Calculated properties

An O atom (in CHO2; bonded to C, and to Si of the surface) of the adsorbed product of the step NH2* + HCOOH → O2CH* + NH3 on β-Si₃N₄(101̄0) surface with 4.5 NH₂ and 4.5 NH groups per nm² (coverage = 0.76/nm2) was studied in PBEsol ΔSCF on r2SCAN+rVV10 geometries (remark: not checked against measurements; the product may have lower forms), where its O 1s binding energy minus that of O bonded to C in gaseous HCOOH equals -1.75 eV.
Lithium incorporated on the aluminum sublattice next to gallium incorporated on the aluminum sublattice in wurtzite AlN (charge +1, spin 3/2, about Cs symmetry, nucleus: N with 2 Al at 1.89 Å, 1 Ga at 1.96 Å and 1 Li at 2.08 Å, 3.48 Å from the atom with the most spin) was studied in PBEsol on HSE06 geometries, where its ¹⁴N Fermi contact hyperfine constant equals 4.29 MHz, its ¹⁴N anisotropic hyperfine constant b (A∥ = a + 2b) equals 7.78 MHz, its ¹⁴N nuclear quadrupole coupling constant equals 3.19 MHz and its N↑ − N↓ in the atom's Voronoi cell equals 0.543 electrons.
Within LAK on r2SCAN geometries, an O atom (bonded to 3 In at 2.01 to 2.10 Å) in amorphous In-Ga mixed oxide with a molar In-to-Ga ratio of 1:1 (quenched, defect-free, sample ID 6) (remark: such values missed their lab check; a learned potential made the glass) is found to have a ¹⁷O quadrupolar coupling constant C_Q of 5.02 MHz.
Within r2SCAN+rVV10, the reaction Si-O + NH3 → Si-NH2 + H-O of one molecule with one Si-O bond in Y₂Si₂O₇ in non-crystalline form (one representative site: d(Si–O) = 1.64 Å, attacked Si neighbors 4 O, leaving O neighbors 1 Si + 2 Y, ∠Si–O–X = 121°, 128° from this bond) (remark: a learned potential made the glass; other bonds change too; the highest of 4 saddles; the H passes by way of another atom; rough, as the saddle's unstable mode wasn't resolved; a higher saddle may lie on the way) is found to have a zero-point vibrational energy (ZPVE) correction to the saddle-point energy relative to the free molecule and the gas-free glass of 0.10 eV.
Within TASK, an N dangling bond (backed by two Si) with S in place of the N near the interface of Si₃N₄ on the polar faces of GaN (5.4 Å into amorphous Si₃N₄ from interface 1 (Ga face, (0001), of GaN)) (remark: one site in one model; shallow levels aren't counted) is found to have a stable defect charge at EF − EV = 0, with EV that of GaN of 1 e and a stable charge state at the CBM of GaN of 0.00 e.
the surface reaction MoI₄(ads) + SiH₃(ads) → MoI₃(ads) + SiH₃I(ads) on Si-terminated Mo₅Si₃(110) was studied in optB88-vdW//rev-vdW-DF2 (remark: the same calculation in rev-vdW-DF2 missed its lab check; only an estimate, as no saddle converged), where its Ea relative to separately adsorbed reactants equals 1.02 eV.
Within r2SCAN+rVV10, the band of the bend of OH bonded to Si (mixed with the Si-O stretch of OH bonded to Si; motion of the slab's own bonds; 2 modes per cell) at the reacting site before the step O-H* + Mo(NMe2)4 → O-Mo(NMe2)3* + HNMe2 on α-cristobalite SiO2(101) with 4.9 single silanols per nm² (1.6 nm² cell) (remark: such values missed their lab check in r2SCAN+rVV10) is found to have an intensity-weighted harmonic frequency ΣI_iω_i/ΣI_i of 984 1/cm.
Titanium incorporated on the gallium sublattice in monoclinic Ga₂O₃ (Ga site with O coordination number 6 and average bond distance 2.00 Å, supercell moment 0 μB for charge +1, 1 μB for charge 0) was studied in DD-r2SCAN, where its generalised configuration coordinate offset ΔQ between the +1 and 0 charge states equals 1.57 amu^½ Å and its maximum displacement of any atom between the q = +1 and q = 0 geometries equals 0.12 angstrom.
The etch step *GaBr + Br2(g) → *GaBr-Br + Br (on 1 As), where Br is shared with Ga (Br2 splitting its Br-Br bond; once the site has reacted with 1 Br2) on clean GaAs(110) surface (1.35 nm² supercell) was studied in HSE06-D3(BJ)//r2SCAN+rVV10 (remark: not checked against measurements; a barrierless path may exist; a higher saddle may lie on the way; a lower path may exist; the molecule first splits at other atoms; the saddle covers only a later part of the step), where its activation energy relative to the start of the reaction path equals 0.85 eV and its relative TS energy (separated reactants = 0) equals -1.54 eV.
perovskite SrTiO₃ with 1 Sr replaced by Ba and 1 Ti by Zr in a supercell of 8 formula units (single SQS, relaxed to zero stress) was studied in PBEsol (remark: not checked against measurements), where its formation energy relative to 0.875 perovskite SrTiO₃ + 0.125 perovskite BaZrO₃ equals 66.1 meV per formula unit.
Within RPBE, a single Mn adatom at a close-packed step of Au(100) is found to have an E_step − E_terrace (adatom at the lower step edge) of -0.190 eV.
Within optB86b-vdW on r2SCAN geometries, vacancy-assisted chromium migration in TiB₂ (No. 191) (substitutional on the Ti site, paired with V_Ti) (remark: not checked against measurements; may not be converged with the cell's size) is found to have a binding energy of the solute–vacancy pair (positive values mean binding) of 0.48 eV.
A surface Hf atom (bonded to 6 O, and to Cl of the adsorbate; 1.8 Å below the adsorbate-free surface's top heavy atom; one of 2 alike) beside intact adsorbed SiMeCl3 on OH-terminated m-HfO₂(1̄11) (terminal OH: 2.3 nm⁻², bridging OH: 2.3 nm⁻²) (coverage = 0.76/nm2) was studied in PBEsol ΔSCF on r2SCAN+rVV10 geometries (remark: its lab check passed, but had no case like this; at best metastable, as a reacted form is lower; less sure for a transition metal in a compound), where its Hf 4f7/2 relative binding energy (substrate line set to zero) equals 0.05 eV.
A surface Ir atom (bonded to 9 Ir, and to F of the adsorbate; 1.3 Å below the adsorbate-free surface's top heavy atom) beside intact adsorbed SiMe3F on Ir(111)-(2×2) with 0.25 ML of O in fcc sites (coverage = 0.98/nm2) was studied in PBEsol ΔSCF on r2SCAN+rVV10 geometries (remark: its lab check passed, but had no case like this), where its Ir 4f7/2 core-level binding energy (CLBE, Fermi-level reference, aligned to one measured peak) equals 60.29 eV and its Ir 4f7/2 relative binding energy (substrate line set to zero) equals -0.52 eV.
Within LAK with a full core hole on r2SCAN geometries, an O atom (neighbours Ga at 1.85 Å (which has 4 O), Ga at 1.99 Å (5 O), In at 2.23 Å (6 O), In at 2.47 Å (5 O); 3.33 Å from the defect) at an O vacancy (charge +2; the missing O was bonded to 2 Ga and 1 Zn; nearest metals Zn at 2.3 Å, Ga at 2.5 Å, Ga at 2.7 Å, In at 3.3 Å and Ga at 3.8 Å) in InGaZnO₄ in a low-density amorphous state at 5.24 g/cm³ (spectrum broadened by 1 eV, photon energies calibrated using the experimental ZnO peak) (remark: such values missed their lab check; a learned potential made the glass; includes a lasting rearrangement of the glass) is found to have a photon energy at which the O K-edge absorption cross section first reaches 0.25 Mb of 531.99 eV, an absorption-weighted mean photon energy ⟨E⟩ at the O K edge from 528 to 548 eV of 538.70 eV, an O K-edge XANES peak energy (peak 1 of 5) of 533.7 eV, an energy of the 2nd of 5 maxima in the oxygen K-edge X-ray absorption spectrum of 534.9 eV, an O K-edge absorption peak energy (3rd of 5 peaks) of 537.2 eV and an energy position of peak 4 of 5 in the O K-edge X-ray absorption near-edge structure of 539.6 eV.
Within HSE06, chlorine substituting for oxygen in amorphous indium gallium zinc oxide (In:Ga:Zn = 3:2:1) (fourfold-coordinated O site, originally 1.89 Å from Ga, 1.94 Å from Zn, 2.18 and 2.49 Å from two In, Fermi level at the bottom of the conduction band, ½Cl₂ and ½O₂ as references) (remark: a learned potential made the glass; not checked against measurements; one site in one model; includes a lasting rearrangement of the glass) is found to have an E_form, charge state +1 of 1.94 eV.
Within TASK, interstitial C near the interface of nitrided SiO2 on 4H-SiC(11-20) (0.9 Å into the 4H-SiC from interface 2, bonded to 1 O at charge +2, bonded to 1 N + 3 Si at charge -2) (remark: one site in one model; not converged with the cell's size; its depth differs with its charge; the same calculation in HSE06 missed its lab check) is found to have a spacing of the (q/q−1) and (q+1/q) charge transition levels, U_eff = ε(q/q−1) − ε(q+1/q), at q = +1 of 0.34 eV.
Within rev-vdW-DF2, the surface reaction CH₂C(O)CHCC_ads → CHC(O)CHCC_ads + H_ads on single-crystal Rh(100) (remark: this method missed its lab check) is found to have a forward barrier Ea,fwd, referenced to the adsorbed reactant of 0.93 eV.
Al on Si's site next to a vacancy of O in ZrSiO4 (I41/amd) (charge +2, spin 1/2, about C1 symmetry, nucleus: Zr with 8 O at 2.13 to 2.32 Å, 4.73 Å from the atom with the most spin) was studied in HSE06 (remark: the isotropic part is numerically unsure by about 3 MHz; the isotropic part lacks core polarization), where its smallest-magnitude principal value of the ⁹¹Zr hyperfine tensor equals -0.17 MHz, its ⁹¹Zr principal hyperfine coupling constant of intermediate magnitude equals -0.20 MHz and its A(⁹¹Zr) principal value (largest in magnitude) equals -1.29 MHz.
Ru(Me-amd)2 adsorbed on Al/Ru-terminated RuAl(110) (Me-amd: N,N'-dimethylacetamidinate) was studied in RPBE//rev-vdW-DF2 (remark: the same calculation in rev-vdW-DF2 missed its lab check), where its formation energy relative to Ru(s), CH₄(g), NH₃(g) and H₂(g) equals 10.99 eV.
the aqueous conversion of [Cu(NH2OH)3(H2O)3]²⁺ (octahedral, doublet, ligand bound by 1 O on N and 2 amine N, protonated at O on N ×2 and amine N) to [Cu(NH2OH)3(H2O)2]²⁺ (square pyramidal, doublet, ligand bound by 2 O on N and 1 amine N, protonated at O on N and amine N ×2) (balanced by liquid water; ligand, in any protonation state: hydroxylamine) was studied in ωB97M-V/SMD//B3LYP-D4 with no outer waters (remark: not checked against measurements), where its ΔG° at 25 °C equals 5.6 kJ/mol.
B on C's site next to interstitial C in C (Fd-3m) (in its lowest form at each charge) was studied in DD-r2SCAN (remark: the spin is unsure), where its (0/-) thermodynamic transition level above the valence band edge equals 2.35 eV, its pressure coefficient of the energy separation from the VBM up to the (0/-1) level equals 7 meV/GPa and its pressure dependence of the (0/-1) level depth below EC, d(EC − ET)/dP equals -1 meV/GPa.
Within optB88-vdW//rev-vdW-DF2, the reaction MoCp2Cl2* → Mo(cyclo[CCHCHCHCH])CpCl2* + H* on Mo(110) precovered with 5.7 CH3 per nm² (1.75 nm² surface supercell) (remark: the same calculation in rev-vdW-DF2 missed its lab check on clean surfaces' barriers; an adsorbed state may be short-lived) is found to have a forward barrier Ea,fwd, referenced to the adsorbed reactant of 0.28 eV.
Within r2SCAN, an O atom (bonded to 2 In and 2 Zn; 3.73 Å from the defect) at interstitial H (charge -1; as a hydroxyl; nearest metals Zn at 2.3 Å, Zn at 2.5 Å, In at 2.8 Å, Zn at 3.3 Å and In at 3.3 Å) in amorphous In-Zn mixed oxide with a molar In-to-Zn ratio of 1:1 (remark: not checked against measurements; a learned potential made the glass; it may ionize in a larger cell; metals trap two of the electrons, and in HSE06 such forms are almost never as stable as charge +1; without the cell's charged background, about 0.2 eV higher per unit of positive charge; with the core hole its sign may differ) is found to have an initial-state oxygen 1s core-electron binding energy minus its mean value in the film without defects of 0.46 eV and an initial-state oxygen 1s core-electron binding energy minus that of the same atom without the defect of -0.01 eV.
C on Si's site next to interstitial H in zinc-blende SiGe (F-43m) (an ordered alloy, net spin 0 μB at charge +1 and 1 μB at charge 0) was studied in HISS + one-dimensional multiphonon theory with HSE06 coupling (remark: the same atoms are lower as another defect; such values missed their lab check badly, and real capture can be far faster), where its hole capture cross section by direct multiphonon emission at room temperature for the defect in charge state 0 equals 3.4e-15 cm².
a Ruddlesden-Popper Sr₅Ti₄O₁₃ supercell (2 f.u.) in which Hf replaces 1 of the Ti atoms (SG C2, stress = 0) was studied in r2SCAN+rVV10 (remark: not checked against measurements), where its effective coordination number (ECoN) of Ti equals 6, its largest Ti displacement magnitude u_max from ideal positions equals 0.12 angstrom, its average length of the bonds to hafnium equals 2.053 angstrom, its shortest nearest-neighbour bond length at Hf sites equals 2.050 angstrom, its effective coordination number (ECoN) of Hf equals 6 and its largest Hf displacement magnitude u_max from ideal positions equals 0.01 angstrom.
Within optB88-vdW//rev-vdW-DF2, the reaction Cu(dmap)2* → Cu(CH₃N(CH₃)CH₂CH(CH₂)O)(dmap)* + H* on Al-terminated θ-CuAl₂(001) precovered with 3.8 CH₃ per nm² (1.83 nm² cell, dmap: 1-dimethylamino-2-propoxide) (remark: the same calculation in rev-vdW-DF2 missed its lab check on clean surfaces' barriers; the surface itself rearranges; the layer rearranges into a higher form than its reference, and a lower one may exist; a pose with a barely broken bond is lower; an adsorbed state may be short-lived; the search may have missed a lower arrangement of the layer) is found to have a forward barrier Ea,fwd, referenced to the adsorbed reactant of 1.54 eV.
Cl on O's site next to Hf on Al's site in α-Al2O3 (R-3c) (charge +1, spin 1/2, about C1 symmetry, nucleus: Al with 5 O at 1.77 to 2.04 Å and 1 Cl at 2.13 Å, 4.06 Å from the atom with the most spin) was studied in HSE06, where its e²qQ/h of ²⁷Al equals -6.07 MHz, its ηQ equals 0.86, its N↑ − N↓ in the atom's Voronoi cell equals 0.014 electrons, its Ns↑ − Ns↓ in the atom's PAW sphere equals 0.005 electrons, its integrated p spin density inside the atomic PAW sphere equals 0.005 electrons and its d-projected spin magnetization within the atom's PAW sphere equals 0.002 electrons.
MgZnO2 (Pmc21) with Ga on 6.25% of the Zn sites (1.3×10²¹ cm⁻³) (ordered alloy, periodic array of neutral dopants, at the undoped r2SCAN lattice, no spin-orbit coupling) was studied in HSE06 on r2SCAN geometries (remark: not checked against measurements), where its EF − EC equals 1.138 eV.
lone cesium adatom on suspended monolayer 1H-TaS₂ with one oxygen dopant replacing an S atom of the upper face was studied in RPBE on rev-vdW-DF2 geometries (remark: the same calculation in r2SCAN+rVV10 missed its lab check), where its binding strength at the deepest site, measured from the isolated atom (positive if bound) equals 3.38 eV, its saddle-point energy for passing through, measured from the free-atom limit equals 5.28 eV, its most favourable site energy, adatom on the perfect sheet taken as zero equals -0.25 eV and its ETS for penetration vs. adatom on the pristine sheet equals 8.40 eV.
One NH3 molecule in SiOₓ (amorphous, x = 1.5, cell formula Si₄₄O₆₆) (single-cell bottleneck, center-to-nearest-atom distance 2.77 Å in the pristine glass, closest approach 2.32 Å between H and O, evaluated at the transition state) was studied in r2SCAN+rVV10 (remark: the glass is a bond-switching model; for the intact gas, which may also react with the glass; the gas only turns or shifts at the saddle; one of the path's saddles is unconfirmed, so the barrier may be too low), where its harmonic vibrational frequency of the guest's highest mode with the glass atoms frozen equals 3620 1/cm, its ω_harm of the guest (2nd highest mode, fixed host) equals 3610 1/cm, its 3rd highest harmonic vibrational wavenumber of the guest in the rigid glass equals 3470 1/cm, its 4th highest harmonic vibrational wavenumber of the guest in the rigid glass equals 1640 1/cm, its 5th highest harmonic vibrational wavenumber of the guest in the rigid glass equals 1600 1/cm and its 6th highest harmonic vibrational wavenumber of the guest in the rigid glass equals 970 1/cm.
Lithium in an interstitial position next to magnesium incorporated on the zinc sublattice in wurtzite ZnO (q = +1, point group Cs) was studied in r2SCAN, where its ⟨d(Li–O)⟩ over 3 O neighbors of the defect Li equals 1.922 angstrom, its ⟨d(Mg–O)⟩ over 4 O neighbors of the defect Mg equals 1.971 angstrom and its total spin moment m_spin equals 0 Bohr magnetons.